DFT results

At the r²SCAN+rVV10 level, Ba3SbI3 (Pmmm) shows an atomic volume of 48.6 Å^3/atom.